DFT results

With HSE06 hybrid DFT, we obtain for a Hf atom (bonded to 5 O at 2.03 to 2.46 Å and 1 N at 2.08 Å; bonded to the added N; 0.3 Å into the amorphous HfO2 from the interface) at an O vacancy with added N (charge -1; 0.9 Å into the amorphous InGaZn4O7 from the interface) in a stack of amorphous HfO2 on amorphous InGaZn4O7 (remark: one small model of the interface) a ground-state Hf partial charge from intrinsic atomic orbitals of 1.41 e.
Calculations on a Hf atom (bonded to 5 O at 2.09 to 2.49 Å and 2 N at 2.18 to 2.19 Å; 0.1 Å into the amorphous SiO2 from the SiO2/HfO2 interface nearest the channel's upper face) in a stack of Si(001)/nitrided SiO2/HfO2 stack with HSE06 hybrid DFT (remark: one small model of the interface) yield a ground-state Hf partial charge from intrinsic atomic orbitals of 1.59 e.
With HSE06 hybrid DFT, we obtain for a Hf atom (bonded to 6 O at 1.98 to 2.37 Å; 5.6 Å from the defect's centre; 1.3 Å into the amorphous HfO2 from the interface) at an O vacancy with added H (charge +3; 4.2 Å into the amorphous InGa3Zn2O8 from the interface) in a stack of amorphous InGa3Zn2O8 with an amorphous HfO2 overlayer (remark: one small model of the interface; includes a wider rearrangement of the stack; atoms move off their sites; the passivant doesn't stay bonded at the defect) a ground-state Hf partial charge from intrinsic atomic orbitals of 1.58 e.